First-principles data

Within r²SCAN+rVV10, the reaction Cu* + CH3COOH(g) → Cu(CH3COO)* + H* (on O) at a top Cu atom (originally bonded to 1 O) on clean Cu2O(111) surface (periodic surface cell, 1.24 nm² in area) (remark: not checked against measurements; a state may be metastable; another spin state is close in energy; its electronic state is in doubt) is found to have a reaction energy of the ligand uptake step of -1.46 eV.